First-principles data

With Boltzmann equation in PET-MAD, on a structure that the potential relaxed and DFT didn't, we obtain for ZnGeP₂ (zinc germanium diphosphide) in P4̄m2 (temperature: 300, grain: 20) a mean lattice thermal conductivity in grains of 20 nm at 300 K by the Boltzmann equation in a learned potential of 6.00 W/(m K).

With Boltzmann equation in PET-MAD, on a structure that the potential relaxed and DFT didn't, we obtain for YAl3O6 in C2/m (temperature: 300, grain: 20) a mean lattice thermal conductivity in grains of 20 nm at 300 K by the Boltzmann equation in a learned potential of 6.45 W/(m K).

With Boltzmann equation in PET-MAD, on a structure that the potential relaxed and DFT didn't, we obtain for ordered Ga₀.₂Al₀.₈N in I4̄m2 (temperature: 300, grain: 20) a mean lattice thermal conductivity in grains of 20 nm at 300 K by the Boltzmann equation in a learned potential of 19.57 W/(m K).

With Boltzmann equation in PET-MAD, on a structure that the potential relaxed and DFT didn't, we obtain for ZnAlON in R3m (temperature: 300, grain: 20) a mean lattice thermal conductivity in grains of 20 nm at 300 K by the Boltzmann equation in a learned potential of 13.83 W/(m K).

Calculations on ZnGa₂SnN₄ in I4̄2m (temperature: 300, grain: 20) with Boltzmann equation in PET-MAD, on a structure that the potential relaxed and DFT didn't yield a mean lattice thermal conductivity in grains of 20 nm at 300 K by the Boltzmann equation in a learned potential of 10.45 W/(m K).

With Boltzmann equation in PET-MAD, on a structure that the potential relaxed and DFT didn't, we obtain for InN (indium mononitride) in F4̄3m (temperature: 300, grain: 20) a mean lattice thermal conductivity in grains of 20 nm at 300 K by the Boltzmann equation in a learned potential of 14.16 W/(m K).

With Boltzmann equation in PET-MAD, on a structure that the potential relaxed and DFT didn't, we obtain for Be₃TeSe₂ in I4̄m2 (temperature: 300, grain: 20) a mean lattice thermal conductivity in grains of 20 nm at 300 K by the Boltzmann equation in a learned potential of 7.01 W/(m K).

Calculations on rutile germanium(IV) oxide in P4₂/mnm (temperature: 300, grain: 20) with Boltzmann equation in PET-MAD, on a structure that the potential relaxed and DFT didn't yield a mean lattice thermal conductivity in grains of 20 nm at 300 K by the Boltzmann equation in a learned potential of 14.22 W/(m K).

With Boltzmann equation in PET-MAD, on a structure that the potential relaxed and DFT didn't, we obtain for ZnAlAsSe in Pmm2 (temperature: 300, grain: 20) a mean lattice thermal conductivity in grains of 20 nm at 300 K by the Boltzmann equation in a learned potential of 3.72 W/(m K).

With Boltzmann equation in PET-MAD, on a structure that the potential relaxed and DFT didn't, we obtain for BeAl₂S₄ in Fd3̄m (temperature: 300, grain: 20) a mean lattice thermal conductivity in grains of 20 nm at 300 K by the Boltzmann equation in a learned potential of 4.95 W/(m K).

With Boltzmann equation in PET-MAD, on a structure that the potential relaxed and DFT didn't, we obtain for YBO₃ (yttrium orthoborate) in C2/c (temperature: 300, grain: 20) a mean lattice thermal conductivity in grains of 20 nm at 300 K by the Boltzmann equation in a learned potential of 2.41 W/(m K).

Calculations on MgPdO₂ in P4₂/mmc (temperature: 300, grain: 20) with Boltzmann equation in PET-MAD, on a structure that the potential relaxed and DFT didn't yield a mean lattice thermal conductivity in grains of 20 nm at 300 K by the Boltzmann equation in a learned potential of 12.25 W/(m K).